| compound | space group | method | remark | result |
|---|---|---|---|---|
| Sn2GeSi2 | #166 | PET-MAD-S 1.6 (machine-learned potential) | - | shear modulus (VRH average) 29.78 GPa; aggregate Young's modulus Y (VRH) 76.41 GPa; stiffness matrix element C11 98.27 GPa; stiffness matrix element C12 38.07 GPa; stiffness matrix element C13 33.88 GPa; stiffness matrix element C33 121.3 GPa |
| CaPdF6 | #225 | PBEsol | - | shear modulus (VRH average) 22.14 GPa; aggregate Young's modulus Y (VRH) 59.08 GPa; stiffness matrix element C11 148.6 GPa; stiffness matrix element C12 14.71 GPa; stiffness matrix element C44 8.17 GPa |
| Ga5AlAs4Sb2 | #25 | PBEsol | - | shear modulus (VRH average) 37.40 GPa; aggregate Young's modulus Y (VRH) 93.45 GPa; Poisson's ratio from the Hill-averaged bulk and shear moduli 0.249; Vickers hardness predicted by an empirical model 5.648 GPa; polycrystalline longitudinal sound velocity 4.652 km/s; v_t (polycrystal) 2.688 km/s |
| V2MoSi2 | #127 | MACE-MPA-0 (machine-learned potential) | - | shear modulus (VRH average) 117.1 GPa; aggregate Young's modulus Y (VRH) 297.8 GPa; stiffness matrix element C11 393.4 GPa; stiffness matrix element C12 164.8 GPa; stiffness matrix element C13 147.8 GPa; stiffness matrix element C33 280.7 GPa |
| In6AlAs6Bi | #160 | PET-MAD-S 1.6 (machine-learned potential) | - | shear modulus (VRH average) 23.06 GPa; aggregate Young's modulus Y (VRH) 60.49 GPa; stiffness matrix element C11 87.44 GPa; stiffness matrix element C12 37.80 GPa; stiffness matrix element C13 33.14 GPa; stiffness matrix element C33 98.28 GPa |
| CaMg3Te4 | #221 | LDA | - | shear modulus (VRH average) 31.89 GPa; aggregate Young's modulus Y (VRH) 78.98 GPa; frequency of the highest optical mode at Γ in the computed cell 225.7 cm⁻¹; Poisson's ratio from the Hill-averaged bulk and shear moduli 0.238; polycrystalline longitudinal sound velocity 4.355 km/s; v_t (polycrystal) 2.553 km/s |
| Cd4SSe2Te | #156 | PBEsol | - | shear modulus (VRH average) 14.38 GPa; aggregate Young's modulus Y (VRH) 39.37 GPa; stiffness matrix element C11 69.88 GPa; stiffness matrix element C12 42.53 GPa; stiffness matrix element C13 36.00 GPa; stiffness matrix element C33 80.55 GPa |
| BaSrBiSbO6 | #8 | MACE-MPA-0 (machine-learned potential) | doubtful: the cell is unstable against strain in DFT | shear modulus (VRH average) 40.89 GPa; aggregate Young's modulus Y (VRH) 110.0 GPa; Poisson's ratio from the Hill-averaged bulk and shear moduli 0.345; polycrystalline longitudinal sound velocity 5.019 km/s; v_t (polycrystal) 2.444 km/s; Debye temperature from elastic wave velocities 325.7 K |
| Zr2AgIn | #47 | PET-OMAD-S (machine-learned potential) | - | shear modulus (VRH average) 36.23 GPa; aggregate Young's modulus Y (VRH) 96.89 GPa; Poisson's ratio from the Hill-averaged bulk and shear moduli 0.337; polycrystalline longitudinal sound velocity 4.199 km/s; v_t (polycrystal) 2.082 km/s; Debye temperature from elastic wave velocities 255.8 K |
| Ba2Al3GaO8 | #1 | HSE06 | - | shear modulus (VRH average) 41.24 GPa; aggregate Young's modulus Y (VRH) 106.6 GPa; frequency of the highest optical mode at Γ in the computed cell 913.6 cm⁻¹; Poisson's ratio from the Hill-averaged bulk and shear moduli 0.292; polycrystalline longitudinal sound velocity 5.702 km/s; v_t (polycrystal) 3.091 km/s |
| InGa2AsBi2 | #119 | PET-MAD-S 1.6 (machine-learned potential) | - | shear modulus (VRH average) 23.36 GPa; aggregate Young's modulus Y (VRH) 59.50 GPa; stiffness matrix element C11 75.89 GPa; stiffness matrix element C12 23.44 GPa; stiffness matrix element C13 32.70 GPa; stiffness matrix element C33 64.54 GPa |
| CsMg4P3 | P4/mmm | PET-OMat-S (machine-learned potential) | - | shear modulus (VRH average) 18.58 GPa; aggregate Young's modulus Y (VRH) 46.15 GPa; stiffness matrix element C11 86.14 GPa; stiffness matrix element C12 16.00 GPa; stiffness matrix element C13 10.35 GPa; stiffness matrix element C33 41.02 GPa |
| In3Ga2Sb5 | #8 | PBEsol | - | shear modulus (VRH average) 23.86 GPa; aggregate Young's modulus Y (VRH) 60.97 GPa; Poisson's ratio from the Hill-averaged bulk and shear moduli 0.278; Vickers hardness predicted by an empirical model 3.603 GPa; polycrystalline longitudinal sound velocity 3.701 km/s; v_t (polycrystal) 2.054 km/s |
| BaBS3 | #1 | PBEsol | - | shear modulus (VRH average) 12.99 GPa; aggregate Young's modulus Y (VRH) 33.74 GPa; Poisson's ratio from the Hill-averaged bulk and shear moduli 0.298; polycrystalline longitudinal sound velocity 3.696 km/s; v_t (polycrystal) 1.981 km/s |
| Hf2TiS5Se | #8 | PET-OMAD-S+D3(BJ) (machine-learned potential) | - | shear modulus (VRH average) 34.51 GPa; aggregate Young's modulus Y (VRH) 83.88 GPa; Poisson's ratio from the Hill-averaged bulk and shear moduli 0.215 |
| PtCu2Ga | #123 | MACE-MPA-0 (machine-learned potential) | - | shear modulus (VRH average) 52.85 GPa; aggregate Young's modulus Y (VRH) 143.0 GPa; stiffness matrix element C11 204.4 GPa; stiffness matrix element C12 152.1 GPa; stiffness matrix element C13 131.6 GPa; stiffness matrix element C33 220.5 GPa |